Calculated properties

clean monoclinic HfO2(001) slab, surface Hf atom (bonded to 4 O, and to N of the adsorbate; 0.6 Å below the adsorbate-free surface's top heavy atom) beside intact adsorbed SiMe3(NMe2), θ = 0.95 nm⁻²
functional: r2SCAN+rVV10
remark: the surface is metastable, as it has a lower form; a bond of the surface opens
shortest Hf–O bond length: 1.98 angstrom
length of the longest hafnium–oxygen bond: 2.09 angstrom
r(Hf_surf–N_ads): 2.36 angstrom